With r²SCAN, we obtain for Ga2Ni5Zn3 (space group C2/m, #12) a decomposition energy ΔEd (compound minus competing phases) of 3 meV atom⁻¹ and a density of states at the Fermi level of 0.42 per eV per atom.
Calculations on C4MgOSi4 (space group P3m1, #156) with GGA-PBEsol yield a bulk elastic modulus of 202 GPa.